Simulation summary

When MgLa₂O₄ [I4/mmm, No. 139] (+0.8% strain applied along the [110] axis) is calculated with DFT-LDA (remark: doubtful), the hole effective mass (harmonic mean over directions) is 1.840 m₀.